DFT results

Q: What does HSE06 give for Ni on Zr's site in monoclinic ZrO2 (P21/c) (charge +2, spin 1, about C1 symmetry, nucleus: O with 1 Ni at 1.92 Å and 2 Zr at 2.38 to 2.55 Å, with the most spin) (remark: a lower, rearranged state exists)?
A: The ¹⁷O HFC principal value Aii (lowest in magnitude) is 31.8 MHz, the ¹⁷O HFC principal value Aii (second largest in magnitude) is 34.4 MHz, the oxygen-17 hyperfine interaction tensor eigenvalue farthest from zero is -161 MHz and the core contribution to the ¹⁷O Fermi contact term is 62.7 MHz.

Task: estimate the HSE06 result for an Y-for-Ti substitution (YTi) in anatase TiO2 (I41/amd) (charge 0, spin 1/2, about C2v symmetry, nucleus: O with 2 Ti at 2.14 Å and 1 Y at 2.33 Å, with the most spin) (remark: a lower, rearranged state exists).
Answer: ¹⁷O HFC principal value Aii (lowest in magnitude) 80.7 MHz, ¹⁷O HFC principal value Aii (second largest in magnitude) 83.5 MHz, oxygen-17 hyperfine interaction tensor eigenvalue farthest from zero -310 MHz and core contribution to the ¹⁷O Fermi contact term 112 MHz